wurtzite aluminium nitride (P63mc, hexagonal), Y_Al-Va_N pair, charge -1, spin 1, about Cs symmetry, nucleus: N with 4 Al at 1.87 to 1.94 Å, 3.56 Å from the atom with the most spin, mean of 2 alike by r2SCAN on HSE06 geometries (remark: the ground state is unsure; in a test radical the isotropic part was over 25% off the all-electron value) -> isotropic part of the nitrogen-14 hyperfine tensor 14.8 MHz, ¹⁴N anisotropic hyperfine constant b (A∥ = a + 2b) 1.35 MHz
wurtzite gallium mononitride, Rh_Ga, charge +1, spin 1/2, about C1 symmetry, nucleus: N with 3 Ga at 1.94 to 1.98 Å and 1 Rh at 2.00 Å, 2.0 Å from the atom with the most spin by DD-PBE0 on HSE06 geometries -> isotropic part of the nitrogen-14 hyperfine tensor 22.2 MHz, ¹⁴N anisotropic hyperfine constant b (A∥ = a + 2b) 8.78 MHz, e²Qq/h (¹⁴N) 0.99 MHz, local spin population from Voronoi analysis 0.164 electrons
h-BN (P63/mmc), Be on B's site next to a vacancy of N, at the measured lattice, charge +1, spin 1/2, about Cs symmetry, nucleus: N with 3 B at 1.38 to 1.48 Å, 1.38 Å from the atom with the most spin, mean of 2 alike, the higher in isotropic coupling's size of 2 such by DD-PBE0 on HSE06 geometries (remark: this charge is never the stable one) -> isotropic part of the nitrogen-14 hyperfine tensor 7.12 MHz, ¹⁴N anisotropic hyperfine constant b (A∥ = a + 2b) 2.24 MHz, local spin population from Voronoi analysis 0.026 electrons